Calculated properties

Si diffusion at the SiO2/Si(001) interface via the O–Si⁴⁺–O path (model A, hop around site 31, ∠Si–O–Si = 161° and 148°) | PET-MAD (a learned potential) | E_form vs. the atom in crystalline Si 4.35 eV | net energy change on hopping -0.648 eV